First-principles data

## F3O3Ru2 (R-3)
r2SCAN meta-GGA results
elastic constant (C15): 0.0 GPa